compound & space group & system & functional & remark & result \\
\hline
zinc-blende Si0.5Ge0.5 & No. 216 & palladium substituting for silicon, an ordered alloy, charge -1, spin 1/2, about C1 symmetry, nucleus: Ge with 4 Si at 2.40 Å, 5.96 Å from the atom with the most spin & DD-PBE0 on HSE06 geometries & not the lowest state that a search found; the ground state is unsure; sensitive to the k-mesh & atomic spin population (Voronoi partitioning) 0.028 electrons \\
product complex of the gas-phase ligand exchange Ir(acac)(cod) + SiH3N(CH3)2 → Ir(N(CH3)2)(cod) + SiH3OC(CH3)(CHC(CH3)(O)) & - & singlet; acac: acetylacetonate, cod: 1,5-cyclooctadiene & ωB97X-D3(BJ) & - & r_Si–O (bond formed during the reaction) 1.83 Å; Mayer bond order (MBO) of the Si–O bond created during the reaction 1.46 \\
Co(0001)/w-Al0.86Sc0.14N(0001)/Co(0001) junction in short circuit & - & 8 cation planes thick, ordered alloy with zigzag chains of the rarer cation, hcp Co strained to fit the film, abrupt single-domain model, at the interface that the polarization points toward & r2SCAN+rVV10 & not checked against measurements; an electrode reconstructed & interface distance d from the film's terminal cations to the electrode's first atomic layer 2.40 Å; out-of-plane buckling of the electrode's atomic layer adjacent to the film 0.36 Å; areal charge density σ of the nearer electrode half from Bader analysis -4.93 e/nm²; mean magnetic moment in the electrode's first plane 1.73 μB; Bader atomic charge averaged over the film's outermost N atoms -2.31 e; largest outward offset of the film's N from its terminal cation layer -0.54 Å \\
amorphous indium-zinc oxide (5:1 In:Zn) & - & In atom (bonded to 5 O; 3.67 Å from the defect) at an O vacancy (charge +2; the missing O was bonded to 1 In and 2 Zn; nearest metals Zn at 2.0 Å, Zn at 2.1 Å, In at 2.3 Å, Zn at 3.2 Å and In at 3.6 Å) & HSE06 on r2SCAN geometries & such values missed their lab check, which had only other elements; a learned potential made the glass & ¹¹⁵In nuclear quadrupole coupling constant (C_Q) 389 MHz \\